DFT results

[vdW-DF-C09] calcite-type scandium orthoborate, substitutional Ge on the B site (Ge(B)), on 1 of 8 sublattice sites (remark: doubtful: it includes the strain energy of another functional's geometry): energy of substitution = 4.93 eV